GdAuTe$_{2}$ in P$\bar{4}$2$_{1}$m, #113 by r²SCAN+rVV10 shifted to the HSE06 gap → n(0) 3.47, ε$_{∞}$ 12.1, refractive index at 589 nm 4.42, birefringence in the long-wavelength limit 0.186, birefringence at 589 nm 0.372, direct absorption onset at α = 1 μm⁻¹ 0.92 eV
Rb$_{2}$CuAuS$_{2}$ in C2/m, #12 by r²SCAN+rVV10 shifted to the HSE06 gap → n(0) 2.13, ε$_{∞}$ 4.54, refractive index at 589 nm 2.43, birefringence in the long-wavelength limit 0.638, birefringence at 589 nm 1.213, direct absorption onset at α = 1 μm⁻¹ 2.34 eV
GdAg2InO4 in P-3m1 by r²SCAN shifted to the HSE06 gap → n(0) 2.15, ε$_{∞}$ 4.61, refractive index at 589 nm 2.24, birefringence in the long-wavelength limit 0.077, birefringence at 589 nm 0.100, direct absorption onset at α = 1 μm⁻¹ 3.24 eV
SrLaSi$_{4}$N$_{7}$ in P6$_{3}$mc, #186 by r²SCAN shifted to the HSE06 gap → n(0) 2.14, ε$_{∞}$ 4.57, refractive index at 589 nm 2.19, birefringence in the long-wavelength limit 0.010, birefringence at 589 nm 0.013, ν$_{d}$ 32
Cr(N$_{2}$H$_{5}$)$_{2}$(SO$_{4}$)$_{2}$ in P$\bar{1}$, #2 by r²SCAN+rVV10 shifted to the HSE06 gap → n(0) 1.60, ε$_{∞}$ 2.56, refractive index at 589 nm 1.61, birefringence in the long-wavelength limit 0.020, birefringence at 589 nm 0.021, ν$_{d}$ 83
Sr$_{5}$Sn$_{2}$P$_{6}$ in Pbam, #55 by r²SCAN+rVV10 shifted to the HSE06 gap → n(0) 2.95, ε$_{∞}$ 8.71, refractive index at 589 nm 3.38, birefringence in the long-wavelength limit 0.090, birefringence at 589 nm 0.074, direct absorption onset at α = 1 μm⁻¹ 1.30 eV
Ca$_{2}$AlGeP in P2$_{1}$/m, #11 by r²SCAN shifted to the HSE06 gap → n(0) 3.40, ε$_{∞}$ 11.5, refractive index at 589 nm 4.05, birefringence in the long-wavelength limit 0.386, birefringence at 589 nm 0.217, direct absorption onset at α = 1 μm⁻¹ 1.24 eV
MgHg(SO$_{4}$)$_{2}$ in C2/m, #12 by r²SCAN shifted to the HSE06 gap → n(0) 1.67, ε$_{∞}$ 2.78, refractive index at 589 nm 1.68, birefringence in the long-wavelength limit 0.085, birefringence at 589 nm 0.094, ν$_{d}$ 53